Co2Al2Si in P-3m1; HSE06; single-crystal elastic constant C33: 321.2 GPa; single-crystal elastic constant C44: 117.7 GPa; Poisson's ratio ν$_H$ in the Hill approximation: 0.263; longitudinal sound velocity v$_l$ (polycrystalline): 7.710 km/s; transverse acoustic velocity v$_T$ in polycrystalline form: 4.375 km/s; Debye temperature Θ$_D$ from the average sound velocity: 624.2 K
CaS3 in P-421m; PBEsol; single-crystal elastic constant C33: 98.09 GPa; single-crystal elastic constant C44: 24.74 GPa; ω$_{max}$(Γ) of the simulation cell: 446.9 cm⁻¹; Poisson's ratio ν$_H$ in the Hill approximation: 0.252; longitudinal sound velocity v$_l$ (polycrystalline): 5.605 km/s; transverse acoustic velocity v$_T$ in polycrystalline form: 3.228 km/s
tetragonal Al$_2$Zn$_2$Y in I4/mmm; HSE06; single-crystal elastic constant C33: 145.2 GPa; single-crystal elastic constant C44: 65.31 GPa; Poisson's ratio ν$_H$ in the Hill approximation: 0.215; longitudinal sound velocity v$_l$ (polycrystalline): 5.729 km/s; transverse acoustic velocity v$_T$ in polycrystalline form: 3.450 km/s; Debye temperature Θ$_D$ from the average sound velocity: 429.6 K
hexagonal Nb$_5$HfN$_6$ in P-6m2; PBEsol; single-crystal elastic constant C33: 658.4 GPa; single-crystal elastic constant C44: 190.0 GPa; Poisson's ratio ν$_H$ in the Hill approximation: 0.244; longitudinal sound velocity v$_l$ (polycrystalline): 7.947 km/s; transverse acoustic velocity v$_T$ in polycrystalline form: 4.623 km/s; Debye temperature Θ$_D$ from the average sound velocity: 695.5 K
rhombohedral YFClI in R3m; r2SCAN+D3(BJ); single-crystal elastic constant C33: 25.72 GPa; single-crystal elastic constant C44: 6.23 GPa; Poisson's ratio ν$_H$ in the Hill approximation: 0.286
hexagonal ZrTaCN in P6$_3$mc; PBEsol; single-crystal elastic constant C33: 588.5 GPa; single-crystal elastic constant C44: 160.5 GPa; Poisson's ratio ν$_H$ in the Hill approximation: 0.254; longitudinal sound velocity v$_l$ (polycrystalline): 6.923 km/s; transverse acoustic velocity v$_T$ in polycrystalline form: 3.978 km/s; Debye temperature Θ$_D$ from the average sound velocity: 580.2 K
rhombohedral Sn$_2$Ge$_3$SeTe$_4$ in R3m; rVV10; single-crystal elastic constant C33: 37.21 GPa; single-crystal elastic constant C44: 20.61 GPa; Poisson's ratio ν$_H$ in the Hill approximation: 0.259; longitudinal sound velocity v$_l$ (polycrystalline): 3.211 km/s; transverse acoustic velocity v$_T$ in polycrystalline form: 1.831 km/s; Debye temperature Θ$_D$ from the average sound velocity: 194.5 K
hexagonal In$_3$Rh$_2$Sc$_3$ in P-62m; PBEsol; single-crystal elastic constant C33: 128.9 GPa; single-crystal elastic constant C44: 51.76 GPa; Poisson's ratio ν$_H$ in the Hill approximation: 0.312; longitudinal sound velocity v$_l$ (polycrystalline): 4.674 km/s; transverse acoustic velocity v$_T$ in polycrystalline form: 2.445 km/s; Debye temperature Θ$_D$ from the average sound velocity: 304.1 K
tetragonal ScYSi in I4/mmm; PBEsol; single-crystal elastic constant C33: 188.7 GPa; single-crystal elastic constant C44: 45.13 GPa; Poisson's ratio ν$_H$ in the Hill approximation: 0.233; longitudinal sound velocity v$_l$ (polycrystalline): 5.947 km/s; transverse acoustic velocity v$_T$ in polycrystalline form: 3.507 km/s; Debye temperature Θ$_D$ from the average sound velocity: 412.4 K
YZrCu2Al2 in P-6m2; HSE06; single-crystal elastic constant C33: 129.4 GPa; single-crystal elastic constant C44: 59.98 GPa; Poisson's ratio ν$_H$ in the Hill approximation: 0.235; longitudinal sound velocity v$_l$ (polycrystalline): 5.642 km/s; transverse acoustic velocity v$_T$ in polycrystalline form: 3.320 km/s; Debye temperature Θ$_D$ from the average sound velocity: 413.6 K
rhombohedral NiCo$_2$Ge$_2$ in R3m; PBEsol; single-crystal elastic constant C33: 241.8 GPa; single-crystal elastic constant C44: 52.18 GPa; Poisson's ratio ν$_H$ in the Hill approximation: 0.360; longitudinal sound velocity v$_l$ (polycrystalline): 5.361 km/s; transverse acoustic velocity v$_T$ in polycrystalline form: 2.504 km/s; Debye temperature Θ$_D$ from the average sound velocity: 370.1 K
tetragonal Sn$_3$Zr$_8$Ge in P422; HSE06; single-crystal elastic constant C33: 229.1 GPa; single-crystal elastic constant C44: 95.88 GPa; Poisson's ratio ν$_H$ in the Hill approximation: 0.217; longitudinal sound velocity v$_l$ (polycrystalline): 5.490 km/s; transverse acoustic velocity v$_T$ in polycrystalline form: 3.300 km/s; Debye temperature Θ$_D$ from the average sound velocity: 387.6 K
trigonal La$_3$P$_2$S in P-3m1; PBEsol; single-crystal elastic constant C33: 118.5 GPa; single-crystal elastic constant C44: 64.90 GPa; direction-averaged Drude plasma frequency: 3.690 eV; intraband plasma energy for polarisation parallel to the basal plane: 3.801 eV; Drude plasma frequency for light polarized along c: 3.457 eV; ρ$_{0λ}$ averaged over transport directions: 24.49 10⁻¹⁶ Ω m²
tetragonal CoZrGe in P4/nmm; PBEsol; single-crystal elastic constant C33: 298.3 GPa; single-crystal elastic constant C44: 82.11 GPa; Poisson's ratio ν$_H$ in the Hill approximation: 0.269; longitudinal sound velocity v$_l$ (polycrystalline): 5.960 km/s; transverse acoustic velocity v$_T$ in polycrystalline form: 3.350 km/s; Debye temperature Θ$_D$ from the average sound velocity: 447.2 K
rhombohedral SnCdAsSb in R3m; PBEsol; single-crystal elastic constant C33: 73.35 GPa; single-crystal elastic constant C44: 12.25 GPa; Poisson's ratio ν$_H$ in the Hill approximation: 0.332; longitudinal sound velocity v$_l$ (polycrystalline): 3.444 km/s; transverse acoustic velocity v$_T$ in polycrystalline form: 1.729 km/s; Debye temperature Θ$_D$ from the average sound velocity: 183.9 K
Hf3Se2 in I4/mmm; LDA; single-crystal elastic constant C33: 69.36 GPa; single-crystal elastic constant C44: 46.60 GPa; Poisson's ratio ν$_H$ in the Hill approximation: 0.217
rhombohedral HfZnO$_3$ in R-3; PBEsol; single-crystal elastic constant C33: 222.4 GPa; single-crystal elastic constant C44: 26.67 GPa; Poisson's ratio ν$_H$ in the Hill approximation: 0.391; longitudinal sound velocity v$_l$ (polycrystalline): 5.119 km/s; transverse acoustic velocity v$_T$ in polycrystalline form: 2.168 km/s; Debye temperature Θ$_D$ from the average sound velocity: 323.9 K
tetragonal Pd$_8$Re in I4/mmm; PBEsol; single-crystal elastic constant C33: 298.2 GPa; single-crystal elastic constant C44: 112.9 GPa; Poisson's ratio ν$_H$ in the Hill approximation: 0.337; longitudinal sound velocity v$_l$ (polycrystalline): 5.020 km/s; transverse acoustic velocity v$_T$ in polycrystalline form: 2.489 km/s; Debye temperature Θ$_D$ from the average sound velocity: 341.3 K
tetragonal NbTaTi$_2$N$_4$ in I4/mmm; PBEsol; single-crystal elastic constant C33: 729.3 GPa; single-crystal elastic constant C44: 125.8 GPa; Poisson's ratio ν$_H$ in the Hill approximation: 0.271; longitudinal sound velocity v$_l$ (polycrystalline): 7.933 km/s; transverse acoustic velocity v$_T$ in polycrystalline form: 4.446 km/s; Debye temperature Θ$_D$ from the average sound velocity: 685.1 K
tetragonal AgRbSe in P4/nmm; PBEsol; single-crystal elastic constant C33: 37.68 GPa; single-crystal elastic constant C44: 10.28 GPa; Poisson's ratio ν$_H$ in the Hill approximation: 0.294; longitudinal sound velocity v$_l$ (polycrystalline): 2.803 km/s; transverse acoustic velocity v$_T$ in polycrystalline form: 1.514 km/s; Debye temperature Θ$_D$ from the average sound velocity: 167.7 K
tetragonal Ag$_2$CaSr in P4/mmm; PBEsol; single-crystal elastic constant C33: 60.36 GPa; single-crystal elastic constant C44: 18.61 GPa; direction-averaged Drude plasma frequency: 5.552 eV; intraband plasma energy for polarisation parallel to the basal plane: 5.505 eV; Drude plasma frequency for light polarized along c: 5.644 eV; ρ$_{0λ}$ averaged over transport directions: 11.05 10⁻¹⁶ Ω m²
tetragonal PdNiZr$_4$ in I422; PBEsol; single-crystal elastic constant C33: 189.6 GPa; single-crystal elastic constant C44: 22.65 GPa; Poisson's ratio ν$_H$ in the Hill approximation: 0.422; longitudinal sound velocity v$_l$ (polycrystalline): 4.543 km/s; transverse acoustic velocity v$_T$ in polycrystalline form: 1.673 km/s; Debye temperature Θ$_D$ from the average sound velocity: 213.2 K
tetragonal CuCo$_4$Zr$_5$ in P4/mmm; PBEsol; single-crystal elastic constant C33: 221.2 GPa; single-crystal elastic constant C44: 33.91 GPa; Poisson's ratio ν$_H$ in the Hill approximation: 0.389; longitudinal sound velocity v$_l$ (polycrystalline): 5.111 km/s; transverse acoustic velocity v$_T$ in polycrystalline form: 2.179 km/s; Debye temperature Θ$_D$ from the average sound velocity: 293.0 K
hexagonal CuNiLaSi in P-6m2; PBEsol; single-crystal elastic constant C33: 137.2 GPa; single-crystal elastic constant C44: 25.55 GPa; Poisson's ratio ν$_H$ in the Hill approximation: 0.332; longitudinal sound velocity v$_l$ (polycrystalline): 4.757 km/s; transverse acoustic velocity v$_T$ in polycrystalline form: 2.386 km/s; Debye temperature Θ$_D$ from the average sound velocity: 306.2 K
tetragonal ZnAg$_3$La$_4$ in P4/mmm; PBEsol; single-crystal elastic constant C33: 61.73 GPa; single-crystal elastic constant C44: 26.00 GPa; Poisson's ratio ν$_H$ in the Hill approximation: 0.367; longitudinal sound velocity v$_l$ (polycrystalline): 3.216 km/s; transverse acoustic velocity v$_T$ in polycrystalline form: 1.476 km/s; Debye temperature Θ$_D$ from the average sound velocity: 166.9 K
tetragonal CuAg in P4/nmm; PBEsol; single-crystal elastic constant C33: 150.7 GPa; single-crystal elastic constant C44: 66.06 GPa; Poisson's ratio ν$_H$ in the Hill approximation: 0.362; longitudinal sound velocity v$_l$ (polycrystalline): 4.349 km/s; transverse acoustic velocity v$_T$ in polycrystalline form: 2.024 km/s; Debye temperature Θ$_D$ from the average sound velocity: 281.2 K
hexagonal SnGaV$_4$C$_2$ in P-6m2; HSE06; single-crystal elastic constant C33: 310.6 GPa; single-crystal elastic constant C44: 139.6 GPa; Poisson's ratio ν$_H$ in the Hill approximation: 0.250; longitudinal sound velocity v$_l$ (polycrystalline): 6.997 km/s; transverse acoustic velocity v$_T$ in polycrystalline form: 4.042 km/s; Debye temperature Θ$_D$ from the average sound velocity: 578.4 K
hexagonal Al$_3$Cd$_2$Sr in P6/mmm; PBEsol; single-crystal elastic constant C33: 100.4 GPa; single-crystal elastic constant C44: 19.34 GPa; direction-averaged Drude plasma frequency: 6.371 eV; intraband plasma energy for polarisation parallel to the basal plane: 6.244 eV; Drude plasma frequency for light polarized along c: 6.618 eV; ρ$_{0λ}$ averaged over transport directions: 11.11 10⁻¹⁶ Ω m²
hexagonal AlZnMo$_4$C$_2$ in P-6m2; PBEsol; single-crystal elastic constant C33: 316.1 GPa; single-crystal elastic constant C44: 139.3 GPa; Poisson's ratio ν$_H$ in the Hill approximation: 0.255; longitudinal sound velocity v$_l$ (polycrystalline): 6.758 km/s; transverse acoustic velocity v$_T$ in polycrystalline form: 3.875 km/s; Debye temperature Θ$_D$ from the average sound velocity: 545.1 K
ZrNbAl in P63/mmc; HSEsol; single-crystal elastic constant C33: 323.3 GPa; single-crystal elastic constant C44: 65.25 GPa; Poisson's ratio ν$_H$ in the Hill approximation: 0.271; longitudinal sound velocity v$_l$ (polycrystalline): 6.237 km/s; transverse acoustic velocity v$_T$ in polycrystalline form: 3.498 km/s; Debye temperature Θ$_D$ from the average sound velocity: 440.4 K
tetragonal PtBa$_3$O$_4$ in I4/mmm; PBEsol; single-crystal elastic constant C33: 115.7 GPa; single-crystal elastic constant C44: 11.67 GPa; Poisson's ratio ν$_H$ in the Hill approximation: 0.336
La2NiCuGe2 in P-6m2; PBEsol; single-crystal elastic constant C33: 116.9 GPa; single-crystal elastic constant C44: 42.67 GPa; direction-averaged Drude plasma frequency: 2.980 eV; intraband plasma energy for polarisation parallel to the basal plane: 3.569 eV; Drude plasma frequency for light polarized along c: 1.079 eV; ρ$_{0λ}$ averaged over transport directions: 25.18 10⁻¹⁶ Ω m²